compound  symmetry  functional  electronic dielectric permittivity ε_el (r2SCAN meta-GGA)
tetragonal ordered Hg0.5Zn0.5Te  P-4m2  r²SCAN  10.44
rhombohedral Pb4Hf3TeO13  R3m  r²SCAN  5.17